DFT results

Formula	Symmetry	Case	Theory	Remark	Electron band mass [m₀]	experiment
wolframite-type ScTaO$_4$	-	-	DFT (PBEsol)	doubtful	1.77	-
β-Si$_3$N$_4$	-	under uniaxial strain of -2.4% in the [0001] direction	DFT (PBEsol)	doubtful	0.70	Si3N4 (amorphous): electron mass 0.5 m_e (film, approximate value)
trigonal Ga$_5$Al$_3$Te$_3$Se$_5$	P3m1	pressurized to 1 GPa	GLLB-SC	-	0.48	-
orthorhombic PbMgSe$_2$	Pmc2$_1$	-	DFT (PBEsol)	-	0.50	-